DFT results

crystal & space group & case & theory & remark & result \\
\hline
CaPt2AuO6 & C2/m & S substituting for O (3-fold site), 1 in 18 & r2SCAN meta-GGA & - & density of states within about 0.4 eV of the Fermi level 0.236 states/eV per atom \\
CrSnO2 & P63/mmc & Al substituting for Cr, 1 in 8 & r2SCAN meta-GGA & - & density of states within about 0.4 eV of the Fermi level 0.123 states/eV per atom; spin polarisation near the Fermi level 7.47 %; net spin moment of the cell 20.68 μB; largest spin moment on one atom 2.624 μB \\
HgCoS$_2$ & R$\bar{3}$m, No. 166 & - & DFT (PBEsol) & - & density of states within about 0.4 eV of the Fermi level 0.460 states/eV per atom \\
TaNb$_2$O$_6$ & P4$_2$/mnm, No. 136 & - & HSE06 hybrid DFT & - & density of states within about 0.4 eV of the Fermi level 0.220 states/eV per atom \\
TaIr & Pmma, No. 51 & antimony at the tantalum position (site 1 of 2), 1 in 12 & optB88-vdW & - & density of states within about 0.4 eV of the Fermi level 0.742 states/eV per atom \\
Fr$_2$HgF$_6$ & Fm$\bar{3}$m, No. 225 & neutral vacant fluorine site, 36-atom cell & HSE06 hybrid DFT & doubtful: the average over energy may be far from the value at the Fermi level itself, and can even change the other way & density of states within about 0.4 eV of the Fermi level 0.543 states/eV per atom \\
Co$_2$HfSi$_2$ & I4/mmm, No. 139 & iron at the cobalt position, 1 in 10 & DFT (PBEsol) & - & density of states within about 0.4 eV of the Fermi level 0.547 states/eV per atom \\
K$_2$TiRuO$_6$ & Fm$\bar{3}$m, No. 225 & neutral ruthenium antisite on the titanium site, 40-atom cell & r2SCAN+rVV10 & - & density of states within about 0.4 eV of the Fermi level 0.478 states/eV per atom \\
SrIrCoSi2 & I-4m2 & - & DFT (PBEsol) & - & density of states within about 0.4 eV of the Fermi level 0.414 states/eV per atom \\
TaNb$_6$MoC$_4$ & P3m1, No. 156 & neutral vacant niobium site (site 5 of 6), 48-atom cell & r2SCAN meta-GGA & - & density of states within about 0.4 eV of the Fermi level 0.431 states/eV per atom \\
Sr$_2$Ca$_3$Ir$_2$ & P$\bar{1}$, No. 2 & - & DFT (PBEsol) & - & density of states within about 0.4 eV of the Fermi level 0.474 states/eV per atom \\
Pt$_3$Si & Pnma, No. 62 & tin at the silicon position, 1 in 8 & DFT (PBEsol) & - & density of states within about 0.4 eV of the Fermi level 0.311 states/eV per atom \\
Sr$_{10}$Bi$_4$O$_3$ & I4/mmm, No. 139 & - & r2SCAN+D3(BJ)+SOC & - & density of states within about 0.4 eV of the Fermi level 0.425 states/eV per atom \\
MgTiZn$_2$ & P4/mmm, No. 123 & neutral vacant magnesium site, 32-atom cell & DFT (PBEsol) & - & density of states within about 0.4 eV of the Fermi level 0.600 states/eV per atom \\
Ba$_4$SnP & P4/mmm, No. 123 & neutral vacant phosphorus site, 24-atom cell & r2SCAN meta-GGA & - & density of states within about 0.4 eV of the Fermi level 0.605 states/eV per atom \\
MgTi2Pd9 & P4/mmm & neutral Pd-on-Mg antisite, 48-atom cell & r2SCAN meta-GGA & - & density of states within about 0.4 eV of the Fermi level 0.611 states/eV per atom \\
Au$_2$Cu & I4/mmm, No. 139 & silver at the gold position, 1 in 18 & HSEsol & - & density of states within about 0.4 eV of the Fermi level 0.230 states/eV per atom \\
Au2Ag2In & R3m & neutral Ag vacancy (next to 9 Ag and 3 In), 35-atom cell & r2SCAN meta-GGA & doubtful & density of states within about 0.4 eV of the Fermi level 0.316 states/eV per atom \\
ZrNbN2 & P63mc & neutral H interstitial, 32-atom cell & r2SCAN+D3(BJ) & - & density of states within about 0.4 eV of the Fermi level 0.333 states/eV per atom \\
TiTa$_5$W$_6$ & C2/m, No. 12 & - & DFT (PBEsol) & - & density of states within about 0.4 eV of the Fermi level 0.878 states/eV per atom \\
Hf4NiGe4 & C2/m & W substituting for Hf (14-fold site), 1 in 12 & SG4 & - & density of states within about 0.4 eV of the Fermi level 0.423 states/eV per atom \\
D022 VAl$_3$ & I4/mmm, No. 139 & chromium at the vanadium position, 1 in 9 & r2SCAN meta-GGA & - & density of states within about 0.4 eV of the Fermi level 0.272 states/eV per atom; spin polarisation near the Fermi level 6.67 %; net spin moment of the cell 1.205 μB; largest spin moment on one atom 2.014 μB \\
L12 Fe3Pd & Pm-3m & - & DFT (PBEsol) & - & density of states within about 0.4 eV of the Fermi level 1.156 states/eV per atom; spin polarisation near the Fermi level -47.79 %; largest spin moment on one atom 2.641 μB; magnetocrystalline anisotropy (positive for an easy axis) 0.000 meV/atom; magnetocrystalline anisotropy per volume (positive for an easy axis) 0.000 MJ/m³; orbital moment of the most magnetic element 0.064 μB \\
HfPdSn & P6$_3$mc, No. 186 & - & DFT (PBEsol) & - & density of states within about 0.4 eV of the Fermi level 0.262 states/eV per atom \\
Ba$_2$CuO$_3$ & Immm, No. 71 & beryllium at the copper position, 1 in 5 & r2SCAN meta-GGA & doubtful: a missing or small moment may come from starting with too little spin, or none & density of states within about 0.4 eV of the Fermi level 0.059 states/eV per atom \\
Co$_3$Pd$_2$Ni$_5$ & Cm, No. 8 & neutral vacant palladium site (next to 2 Co, 6 Ni and 5 Pd), 30-atom cell & DFT (PBEsol) & - & density of states within about 0.4 eV of the Fermi level 1.301 states/eV per atom; spin polarisation near the Fermi level -67.57 %; net spin moment of the cell 27.38 μB; largest spin moment on one atom 1.903 μB \\
Ti$_6$CuAl$_5$ & Cmmm, No. 65 & hafnium at the titanium position (next to 6 Al, 2 Cu and 4 Ti), 1 in 18 & r2SCAN+SOC & - & density of states within about 0.4 eV of the Fermi level 0.845 states/eV per atom \\
Y$_2$Ir$_4$Ge$_3$Si & P$\bar{4}$m2, No. 115 & - & DFT-LDA & - & density of states within about 0.4 eV of the Fermi level 0.489 states/eV per atom \\
Sr2TiRuO6 & Fm-3m & - & r2SCAN meta-GGA & doubtful: two programs disagree under PBEsol & density of states within about 0.4 eV of the Fermi level 0.205 states/eV per atom \\
La$_2$Rh$_2$Au & P4/mbm, No. 127 & neutral vacant gold site, 30-atom cell & r2SCAN meta-GGA & - & density of states within about 0.4 eV of the Fermi level 0.560 states/eV per atom \\
V$_2$TaNb$_2$C$_5$ & C2/m, No. 12 & - & DFT (PBEsol) & - & density of states within about 0.4 eV of the Fermi level 0.411 states/eV per atom \\
CeNi2Al3 & P6/mmm & neutral Ce vacancy, 36-atom cell & DFT-LDA & - & density of states within about 0.4 eV of the Fermi level 1.637 states/eV per atom \\